First-principles data

* monoclinic hafnium oxide, complex of Sn replacing Hf and Y replacing Hf (SnHf–YHf), charge +1, spin 1, about C1 symmetry, nucleus: Hf with 7 O at 2.01 to 2.34 Å, 3.8 Å from the atom with the most spin: HSE06 (remark: the isotropic part lacks core polarization) ¹⁷⁷Hf isotropic hyperfine parameter a$_{iso}$ -12.9 MHz, ¹⁷⁷Hf anisotropic hyperfine parameter b (A∥ = a + 2b) 0.52 MHz